First-principles data

compound  space group  system  theory  mean electron mass [m_e]  experimental value
Hf2 S10 Sn1 Ti2  C2/m, monoclinic  biaxial ε∥ = +2.4%, (100) plane  rev-vdW-DF2  0.70  -
Nb1 O9 Sr4 Ta1  P3c1, trigonal  -  r²SCAN  2.72  -
As2Se3  C2/m  at 4.5 GPa  GLLB-SC  0.21  As2Se3 (phase not stated) at ambient pressure: electron mass 0.36 m_e
Al5As4Sb  Imm2  -  LDA  0.32  -